First-principles data

Task: estimate the hybrid DFT (HSE06) result for a Hf atom (bonded to 5 O at 1.93 to 2.36 Å; 4.0 Å from the defect's centre; 0.7 Å into the amorphous HfO2 from the interface) at an O vacancy with added H (charge +3; 0.9 Å into the amorphous HfO2 from the interface) in a stack of amorphous HfO2 on amorphous SiO2 (remark: one small model of the interface; includes a wider rearrangement of the stack; atoms move off their sites; the passivant doesn't stay bonded at the defect).
Answer: Hf IAO charge (ground state) 1.67 e